Computed values

According to WC, rhombohedral Co₂VSi₃ (space group #160) has a DOS within ~0.4 eV of E_F of 0.496 states/eV per atom.
At the vdW-DF2 level, monoclinic NbTi₂Hf₃O₁₀ (space group #8) shows a DOS within ~0.4 eV of E_F of 0.286 states/eV per atom, a spin polarisation of the electronic states near the Fermi level of 42.53 % and a largest atomic spin magnetic moment of 1.137 μ_B.
According to DFT-LDA, delta-Al3Ni2 (space group P-3m1) has a DOS within ~0.4 eV of E_F of 0.295 states/eV per atom.
According to vdW-DF, Se substituting for Te (site 3 of 3) in La6GeTe5 (space group C2/m) (1 in 15) has a DOS within ~0.4 eV of E_F of 0.613 states/eV per atom.
At the DFT-LDA level, tetragonal AlTa₄Si (space group #124) shows a DOS within ~0.4 eV of E_F of 0.611 states/eV per atom.
At the DFT-LDA level, a neutral phosphorus interstitial in trigonal ordered Hf₂BiAs₀.₅P₀.₅ (space group #164) (32-atom simulation cell) shows a DOS within ~0.4 eV of E_F of 0.352 states/eV per atom.
According to r2SCAN meta-GGA, a neutral interstitial oxygen atom in triclinic NbTa₂Hf₃C₆ (space group #2) (24-atom simulation cell) has a DOS within ~0.4 eV of E_F of 0.246 states/eV per atom.
At the r2SCAN meta-GGA level, a phosphorus-for-sulfur substitution (next to 1 Mg and 3 Mn) in rhombohedral Mn₃CrMg₂S₈ (space group #166) (1 out of 16) shows a DOS within ~0.4 eV of E_F of 0.288 states/eV per atom, a spin polarisation of the electronic states near the Fermi level of 99.87 %, a total magnetic moment per cell of 29 μ_B and a largest atomic spin magnetic moment of 3.993 μ_B.
At the DFT (PBEsol) level, a tungsten-for-scandium substitution in tetragonal ScLaMg₆ (space group #123) (1 out of 4) shows a DOS within ~0.4 eV of E_F of 0.632 states/eV per atom.
At the DFT (PBEsol) level, a nickel-for-zinc substitution (next to 4 Ag and 8 Zn) in tetragonal Zn₅Ag₄ (space group #139) (1 out of 15) shows a DOS within ~0.4 eV of E_F of 0.290 states/eV per atom.
According to r2SCAN+SOC, neutral strontium on the calcium site in tetragonal Cu₂CaSr₂ (space group #127) (30-atom simulation cell) has a DOS within ~0.4 eV of E_F of 0.627 states/eV per atom.
According to DFT (PBEsol), Zn substituting for Mg in Mg3Y3Cu2Ga (space group P-62m) (1 in 9) has a DOS within ~0.4 eV of E_F of 0.675 states/eV per atom.
At the r2SCAN+SOC level, an antimony-for-scandium substitution (15-fold site) in hexagonal Sc₅Si₃ (space group #193) (1 out of 20) shows a DOS within ~0.4 eV of E_F of 0.595 states/eV per atom.
According to DFT (PBEsol), a cadmium-for-gallium substitution (site 2 of 3) in orthorhombic Ga₄Au₃Ba₂Ge (space group #21) (1 out of 12) has a DOS within ~0.4 eV of E_F of 0.492 states/eV per atom.
According to optB88-vdW, Sn substituting for Zn (next to 8 Mg and 4 Zn) in Mg5Zn3 (space group C2/m) (1 in 12) has a DOS within ~0.4 eV of E_F of 0.330 states/eV per atom.
At the r2SCAN+rVV10 level, neutral iron on the titanium site (site 2 of 2) in hexagonal Pd₁₂FeTi₃ (space group #187) (48-atom simulation cell) shows a DOS within ~0.4 eV of E_F of 0.489 states/eV per atom, a spin polarisation of the electronic states near the Fermi level of -8.54 %, a total magnetic moment per cell of 18.36 μ_B and a largest atomic spin magnetic moment of 3.680 μ_B.
At the HSE06 hybrid DFT level, trigonal AlBa₃Sb₂O₉ (space group #164) shows a DOS within ~0.4 eV of E_F of 0.054 states/eV per atom.
At the DFT-LDA level, a neutral Se-on-Ga antisite in In2GaTe2Se (space group I4mm) (30-atom cell) shows a DOS within ~0.4 eV of E_F of 0.411 states/eV per atom.
According to HSE06 hybrid DFT, a neutral vacant lanthanum site in tetragonal La₆CaTe₈ (space group #139) (30-atom simulation cell) (remark: doubtful) has a DOS within ~0.4 eV of E_F of 0.253 states/eV per atom.
At the HISS level, orthorhombic RuUB₄ (space group #65) shows a DOS within ~0.4 eV of E_F of 0.221 states/eV per atom.
According to vdW-DF3-opt2, neutral rhodium on the vanadium site in orthorhombic PtRh₂V (space group #40) (32-atom simulation cell) has a DOS within ~0.4 eV of E_F of 0.994 states/eV per atom.
According to DFT (PBEsol), a neutral vacant tantalum site (site 1 of 2) in trigonal NbTaHfC₃ (space group #156) (48-atom simulation cell) has a DOS within ~0.4 eV of E_F of 0.382 states/eV per atom.
According to HSE03, Hg substituting for Zn (site 1 of 3) in MgLa2Pt3Zn4 (space group C222) (1 in 12) has a DOS within ~0.4 eV of E_F of 0.450 states/eV per atom.
According to DFT (PBEsol), a zinc-for-nickel substitution (site 3 of 4) in monoclinic Ni₈Y₃Ca (space group #8) (1 out of 24) has a DOS within ~0.4 eV of E_F of 0.718 states/eV per atom.